{"compound": "WSSe", "space_group": "P3̄m1, trigonal", "system": "free-standing 2D crystal, 5 layers", "method": "r2SCAN", "remark": "doubtful", "EA [eV]": 3.7}
{"compound": "Ta2O5", "space_group": "Cmmm", "system": "(110) surface, 11.1 Å film", "method": "PBEsol", "EA [eV]": 4.2, "experiment": "Ta2O5 (phase not stated): electron affinity = 3.3 eV"}
{"compound": "MoO3-II", "space_group": "P21/m", "system": "sheet, 1 layer", "method": "WC", "EA [eV]": 6.8, "experiment": "MoO3 (Pnma): electron affinity = 6.4 eV"}
{"compound": "ordered GaTe₀.₅Se₀.₅", "space_group": "P3m1, trigonal", "system": "free-standing 2D crystal, 2 layers", "method": "r2SCAN+D3(BJ)", "remark": "doubtful", "EA [eV]": 3.7}
{"compound": "ordered Sc₀.₅Al₀.₅N", "system": "(110)-oriented film, about 8 Å thick ({100} on the underlying cubic axes)", "method": "HSEsol", "EA [eV]": 1.7}
{"compound": "ReNa₂IBr₅", "system": "free-standing 2D crystal", "method": "HSE06", "EA [eV]": 4.6}
{"compound": "Mo₃Se₅S", "system": "free-standing 2D crystal", "method": "PBEsol", "remark": "doubtful", "EA [eV]": 4.1}
{"compound": "Ge₂Sb₂Se₅", "space_group": "P3̄m1, trigonal", "system": "free-standing 2D crystal, 2 layers", "method": "rev-vdW-DF2", "EA [eV]": 4.9}
{"compound": "ordered AlSe₀.₅S₀.₅", "system": "phosphorus dopant on a selenium site in a sheet, 1 in 9", "method": "PBE", "EA [eV]": 5.2}
{"compound": "indium sulphide (0001)", "space_group": "R3̄c, rhombohedral", "system": "11.9 Å film", "method": "r2SCAN+rVV10", "EA [eV]": 5.9}
{"compound": "Ga₈TeSe₃S₄", "system": "free-standing 2D crystal", "method": "r2SCAN", "remark": "doubtful", "EA [eV]": 3.5}
{"compound": "c-boron phosphide (110)", "system": "8.0 Å film", "method": "SCAN", "EA [eV]": 5.1}
{"compound": "matlockite (PbFCl)", "space_group": "P4/nmm", "system": "(100) surface, 10.2 Å film", "method": "PBE", "EA [eV]": 3.0}
{"compound": "silicon diselenide (110)", "space_group": "I4̄2d, tetragonal", "system": "6.0 Å film", "method": "PBE+D3", "EA [eV]": 4.2}
{"compound": "ordered Cd₀.₅Zn₀.₅S (112̄0)", "space_group": "P3m1, trigonal", "system": "7.9 Å film", "method": "PBEsol", "EA [eV]": 4.0}
{"compound": "zirconium oxide", "system": "(010)-oriented film, about 8 Å thick", "method": "r2SCAN", "EA [eV]": 1.3}
{"compound": "PbSe", "system": "(001) film, about 9 Å thick, with Mg for the outermost Pb", "method": "revPBE", "EA [eV]": 4.6}
{"compound": "Janus PtSSe", "system": "free-standing 2D crystal, 1 layer", "method": "rev-vdW-DF2", "remark": "doubtful", "EA [eV]": 5.0}
{"compound": "AlInO₃ (100)", "space_group": "C2/m, monoclinic", "system": "6.3 Å film", "method": "PBE", "EA [eV]": 4.1}
{"compound": "GaIn₂P₃ (100)", "space_group": "I4̄m2, tetragonal", "system": "6.1 Å film", "method": "PBEsol+D3(BJ)", "EA [eV]": 4.7}
{"compound": "MoAsF", "space_group": "R3m, rhombohedral", "system": "free-standing 2D crystal, 1 layer", "method": "LDA", "remark": "doubtful", "EA [eV]": 4.8}
{"compound": "ordered Zr₀.₅Hf₀.₅O₂ (001)", "space_group": "P2/c, monoclinic", "system": "7.9 Å film", "method": "RPBE", "EA [eV]": 2.0}
{"compound": "α-SnO", "space_group": "P4/nmm", "system": "sheet, 2 layers", "method": "vdW-DF-C09", "EA [eV]": 3.5, "experiment": "SnO (P4/nmm): electron affinity = 3.8 eV (printed film about 4 nm thick, UPS)"}
{"compound": "ordered Mg₀.₂₅Zn₀.₇₅O (112̄0)", "space_group": "R3m, rhombohedral", "system": "4.8 Å film", "method": "r2SCAN", "EA [eV]": 3.6}